| compound | space group | method | remark | bulk modulus [GPa] |
|---|---|---|---|---|
| Ti2Fe | I4/mmm | EAM (force field) | doubtful: it relaxed to a cell whose proportions differ from the given one's by over 8% | 128 |
| Zn4SeTe3 | Cmmm | PET-MAD-S 1.6 (machine-learned potential) | - | 62 |